hybrid DFT (HSE06) predicts that Sr4CoNbO8 in Cmmm has a calculated least direct gap of 3.68 eV and a calculated band gap with spin-orbit coupling of 3.68 eV.
hybrid DFT (HSE06) gives scheelite-type barium tungstate a calculated least direct gap of 6.36 eV and a calculated band gap with spin-orbit coupling of 6.27 eV.
hybrid DFT (HSE06) predicts that Bi2AsS2 in C2/m has a calculated least direct gap of 0.68 eV.
hybrid DFT (HSE06) gives anti-Ruddlesden-Popper Ca4Sb2O in I4/mmm a calculated least direct gap of 1.84 eV and a calculated band gap with spin-orbit coupling of 1.34 eV.
hybrid DFT (HSE06) predicts that Mg2CdZn2Te5 in I-4m2 has a calculated least direct gap of 2.33 eV.
hybrid DFT (HSE06) predicts that GeMoO4 in I41md has a calculated least direct gap of 1.05 eV.
hybrid DFT (HSE06) gives NaGdTi2O6 in Pmn2_1 a calculated least direct gap of 4.10 eV, a density of 5.58 g/cm³ and an energy above competing phases of 28 meV/atom.
r2SCAN+rVV10 predicts that Ba2Bi2O5 in P2_1/c has a calculated least direct gap of 2.33 eV.